First-principles data

## cubic La3PdBr3 in #214
a learned potential, Reuss's bound at 300 K, on a structure that the potential relaxed and DFT didn't results
MLIP-predicted bulk modulus (Reuss average) at 300 K: 30.1 GPa

## orthorhombic LiPdSn in #63
a learned potential, Reuss's bound at 300 K, on a structure that the potential relaxed and DFT didn't results
MLIP-predicted bulk modulus (Reuss average) at 300 K: 81.9 GPa

## orthorhombic dipotassium telluride (K2Te) in #62
a learned potential, Reuss's bound at 300 K, on a structure that the potential relaxed and DFT didn't results
MLIP-predicted bulk modulus (Reuss average) at 300 K: 13.1 GPa

## tetragonal Mg2Pd5ZnB2 in #127
a learned potential, Reuss's bound at 300 K, on a structure that the potential relaxed and DFT didn't results
MLIP-predicted bulk modulus (Reuss average) at 300 K: 142.9 GPa

## hexagonal YCuAl in #189
a learned potential, Reuss's bound at 300 K, on a structure that the potential relaxed and DFT didn't results
MLIP-predicted bulk modulus (Reuss average) at 300 K: 79.6 GPa

## tetragonal MgTcP in #129
a learned potential, Reuss's bound at 300 K, on a structure that the potential relaxed and DFT didn't results
MLIP-predicted bulk modulus (Reuss average) at 300 K: 129.3 GPa

## cubic Li5Pt6P6 in #229
a learned potential, Reuss's bound at 300 K, on a structure that the potential relaxed and DFT didn't results
MLIP-predicted bulk modulus (Reuss average) at 300 K: 96.6 GPa

## hexagonal Zr3Ta2Al3B in #193
a learned potential, Reuss's bound at 300 K, on a structure that the potential relaxed and DFT didn't results
MLIP-predicted bulk modulus (Reuss average) at 300 K: 139.6 GPa